We ran DFT (LDA) on the (11-20) surface of Pb2SSe in R3m (6.3 Å film) and found that its IP is 4.67 eV.
When the (100) face of monoclinic GeSi3 in No. 12 (slab thickness 12.7 Å, H-passivated) is calculated with DFT-PBE, the IP is 4.70 eV.
When an isolated sheet of ScSbSe2S is calculated with hybrid DFT (HSE06) (remark: doubtful), the IP is 5.23 eV.
When an isolated sheet of hexagonal GaInTe2 in No. 186 (2-layer-thick film) is calculated with optB86b-vdW (remark: doubtful), the IP is 5.07 eV.